First-principles data

Task: estimate the DFT (PBEsol) result for the neutral magnesium vacancy (V_Mg) in Ga3RuMg2 in R-3m, no. 166 (supercell size: 24 atoms).
Answer: density of states within about 0.4 eV of the Fermi level 0.416 states/eV per atom

Task: estimate the HSE06 hybrid DFT result for In substituting for Zn in Sc3Co2Zn3 in P31m (1 in 9) (remark: doubtful: it relaxed to a cell whose proportions differ from the given one's by over 8%).
Answer: density of states within about 0.4 eV of the Fermi level 0.483 states/eV per atom

Task: estimate the HSE06+D3(BJ) result for a niobium atom occupying a tantalum lattice site (Nb_Ta) in TaHf2S4Te2 in P3m1, no. 156 (1 out of 4).
Answer: density of states within about 0.4 eV of the Fermi level 0.310 states/eV per atom

Task: estimate the r2SCAN meta-GGA result for InZnCu14 in P4/mmm, no. 123.
Answer: density of states within about 0.4 eV of the Fermi level 0.286 states/eV per atom